DFT results

SnGe₂SeTe₂ in P3m1, antimony-for-selenium substitution, 1-in-4 replacement by GGA-PBEsol -> calculated HOMO-LUMO energy gap ΔE_HL 0.000 eV
Li3SrGaTe4 in P-43m, neutral Te vacancy, 36-atom cell by HSE06+D3(BJ) -> calculated HOMO-LUMO energy gap ΔE_HL 1.349 eV